First-principles data

| crystal | symmetry | functional | result | expt. |
|---|---|---|---|---|
| hexagonal La2O3 | P-3m1 | r2SCAN | density 6.58 g/cm³; energy above competing phases -446 meV/atom; cohesive energy 6.96 eV/atom | density 6500 kg/m³, or 6.5 g/cm³, cohesive energy 7.052 eV per atom (heats of formation) |
| Co1 Si3 Sr1 | I4mm, #107 | r2SCAN | density 4.57 g/cm³; energy above competing phases 109 meV/atom; cohesive energy 4.46 eV/atom; states at Fermi level 0.39 per eV per atom | - |
| Zr6PdZn | Pm-3 | r2SCAN | density 7.26 g/cm³; energy above competing phases 66 meV/atom; cohesive energy 5.17 eV/atom; states at Fermi level 1.27 per eV per atom | - |
| Be1 Zr1 | Cmcm, #63 | r2SCAN | density 5.12 g/cm³; energy above competing phases 64 meV/atom; cohesive energy 4.83 eV/atom; states at Fermi level 0.75 per eV per atom | - |
| O19 Y2 Zr8 | P$\bar{4}$m2, #115 | r2SCAN | density 5.89 g/cm³; energy above competing phases 103 meV/atom; cohesive energy 7.38 eV/atom | - |
| Ni4 O9 Ta2 | P$\bar{3}$c1, #165 | r2SCAN | density 7.83 g/cm³; energy above competing phases 19 meV/atom; cohesive energy 6.07 eV/atom | - |
| Se12 Te17 | P1, #1 | r2SCAN+rVV10 | density 5.14 g/cm³; energy above competing phases 124 meV/atom; cohesive energy 2.48 eV/atom | - |
| Al1 Ca2 Cr1 O5 | Ima2, #46 | r2SCAN+U | density 3.75 g/cm³; energy above competing phases 2 meV/atom | - |